DFT results

| crystal | space group | system | theory | result |
|---|---|---|---|---|
| Cs6InAs3 | P21/m | Hg substituting for In, 1 in 4 | hybrid DFT (HSE06) | computed energy gap between occupied and unoccupied states 0.587 eV; total spin moment ms of the cell 1 Bohr magnetons; maximum atom-resolved spin moment 0.164 Bohr magnetons |
| ordered Sn0.25Si0.25Ge0.5 | P1 | - | RPBE | computed energy gap between occupied and unoccupied states 0.000 eV |
| Bi1 Ga2 Sb1 | I-42d | - | r²SCAN+D4 | computed energy gap between occupied and unoccupied states 0.077 eV |
| Ba1 F4 Sn1 | - | neutral Sn-site vacancy in a sheet, supercell of 24 atoms | HSE06@PBE | computed energy gap between occupied and unoccupied states 2.459 eV |
| O5 Ta2 | Pmmn | substitutional N impurity at the O site (site 3 of 3), with 5% nitrogen | HSE06@PBE | computed energy gap between occupied and unoccupied states 2.430 eV; total spin moment ms of the cell 1 Bohr magnetons; maximum atom-resolved spin moment 0.246 Bohr magnetons |
| InAl4P3As2 | Cm | Ge substituting for P (next to 4 Al), 1 in 9 | PBE0 | computed energy gap between occupied and unoccupied states 0.000 eV; total spin moment ms of the cell 0.999 Bohr magnetons; maximum atom-resolved spin moment 0.168 Bohr magnetons |
| ordered AlP0.2As0.8 | R3m | neutral As-on-Al antisite defect (site 3 of 5), supercell of 40 atoms | DFT (PBEsol) | computed energy gap between occupied and unoccupied states 0.000 eV |
| 2H-WSe2 | P63/mmc | neutral Se-site vacancy, supercell of 24 atoms | GFN1-xTB (tight binding) | computed energy gap between occupied and unoccupied states 0.200 eV |
| cubic Li3Bi | Fm-3m | Pb substituting for Li (next to 4 Bi and 4 Li), 1 in 24 | HSEsol | computed energy gap between occupied and unoccupied states 0.000 eV |
| zinc-blende InP | F-43m | neutral H interstitial, 32-atom cell | hybrid DFT (HSE06) | computed energy gap between occupied and unoccupied states 0.000 eV |
| ordered Ge0.2Si0.8 | R3m | neutral Ge-site vacancy (site 2 of 2), supercell of 30 atoms | DFT (LDA) | computed energy gap between occupied and unoccupied states 0.000 eV |
| Hg2ZnTe3 | Cm | - | DFT (PBE) | computed energy gap between occupied and unoccupied states 0.000 eV |